Computed values

crystal	symmetry	system	functional	remark	result	observed
Ru4Rh2CoCuAl8	Cmmm	-	SevenNet-l3i5 (machine-learned potential)	-	G_Hill 60.67 GPa; modulus of elasticity (Hill average) 164.4 GPa	-
Ag7CuNi4Sn4	#6	biaxial ε∥ = +2%, (010) plane	r2SCAN meta-GGA	-	average DOS within approximately ±0.4 eV of the Fermi level 0.426 states/eV per atom	-
zinc telluride (ZnTe)	#194	-	DFT (PBEsol)	-	average DOS within approximately ±0.2 eV of the Fermi level 0.278 states/eV per atom; Fermi velocity averaged over the Fermi surface 5.706 10⁵ m/s	-
I2LuNbP2	#6	-	PBE+D3(BJ)	-	unit-cell parameter a 6.194 angstrom; lattice parameter b 3.809 angstrom; unit-cell parameter c 6.699 angstrom; volumetric mass density 6.131 g/cm³; mean NN distance 2.620 angstrom; β (conventional cell) 90.25 degrees	-
ordered Ge0.5Si0.5O2	#216	-	SevenNet-l3i5+D3(BJ) (machine-learned potential)	-	average volume per atom 19.0 Å³ per atom	-
ordered CoGe0.25Si0.75	#146	-	DFT (PBE)	-	enthalpy of formation -0.38 eV per atom	-
ordered Zr0.75Hf0.25O2	#15	-	DFT (PBE)	-	effective mass of electrons 0.83 m0	-
tetragonal germanium dioxide	-	[100]–[001] shear strain: +6.75%	HSE06@PBE	-	calculated VBM–CBM gap 2.94 eV	unstrained GeO2 (rutile, P42/mnm): band gap 4.68 eV
KScO2	R-3m	-1.5% uniaxial strain along [1-100]	DFT-LDA	-	average volume per atom 12.8 Å³ per atom	-
Lu4O3P2	#187	-	SevenNet-0+D3(BJ) (machine-learned potential)	-	elastic stiffness coefficient c44 11.57 GPa	-
Li6CTe	P-6m2	-	r2SCAN meta-GGA	-	average volume per atom 15.3 Å³ per atom	-
BaO6PbTi2	#38	biaxial ε∥ = +0.75%, (001) plane	DFT (PBEsol)	-	effective mass of electrons 0.77 m0	-
Cd2K2PSb	#156	-	DFT (PBE)	-	volumetric mass density 3.486 g/cm³; mean NN distance 2.940 angstrom; unit-cell parameter a 4.685 angstrom; unit-cell parameter c 11.42 angstrom; mean distance d_avg of the 3 nearest atoms from the Cd site 2.726 angstrom	-
CGe8Si	#44	-	r2SCAN+rVV10	-	average volume per atom 20.1 Å³ per atom	-
LiZn2	P6/mmm	-	PET-OMAD-S (machine-learned potential)	-	frequency of the lowest Γ-point optical mode (negative values denote imaginary frequencies) -37.64 cm⁻¹	-
ordered In0.5Ga1.5O3	#8	biaxial ε∥ = +4.5%, (010) plane	MACE-MPA-0 (machine-learned potential)	-	average volume per atom 12.7 Å³ per atom	-
NbW	#166	-	DFT (PBEsol)	doubtful: it includes the strain energy of another functional's geometry	energy relative to the Cmmm ordering 1.800 meV atom⁻¹	-
Nd6Ni2Si3	#6	-	DFT (PBE)	-	unit-cell parameter a 11.68 angstrom; lattice parameter b 4.488 angstrom; unit-cell parameter c 11.74 angstrom; β (conventional cell) 118.9 degrees	-
PTaO4	Cmmm	-	MACE-MPA-0+D3(BJ) (machine-learned potential)	-	compression modulus 168 GPa	-
In2PCl	Pmn21	-	MACE-MPA-0 (machine-learned potential)	-	enthalpy of formation -0.44 eV per atom	-
O8RhSbSr4	#12	ε_[010] = +1.5%, uniaxial	PET-MAD-S 1.6 (machine-learned potential)	-	energy relative to the unstrained structure 2.284 meV atom⁻¹; applied uniaxial stress (σ > 0 for tension) 3.324 GPa	-
MoNSc3	#221	-	PET-OMat-S (machine-learned potential)	-	G_Hill 54.89 GPa; modulus of elasticity (Hill average) 141.8 GPa; elastic stiffness coefficient c11 181.4 GPa; elastic stiffness coefficient c12 79.13 GPa; elastic stiffness coefficient c44 57.56 GPa	-
Mg3CdZn2O6	P3m1	+1% uniaxial strain along [11-20]	DFT (PBE)	-	average transverse strain -0.350 %	-
CoNi2PtSi4	#6	+2.4% (001) biaxial strain, out-of-plane dimension fixed	SevenNet-0 (machine-learned potential)	-	energy relative to the unstrained structure 15.89 meV atom⁻¹; mean in-plane stress (negative in compression) 7.750 GPa	-